Simulation summary

Calculations on Cd3In2O6 (space group R3m) with optB86b-vdW (remark: doubtful: it includes the strain energy of another functional's geometry) yield an enthalpy of formation of -1.37 eV/atom.
Calculations on a (010) slab of ordered GaP0.6As0.4 (space group Cm) (film thickness 3.9 Å) with HSE06 hybrid DFT yield a calculated smallest valence-to-conduction band gap at the same k-point of 2.664 eV. In the lab, GaP0.6As0.4 (alloy, F-43m) shows a smallest direct gap of 2.16 eV (polycrystal, 1e+17 carriers per cm³, 300 K, electroreflectance).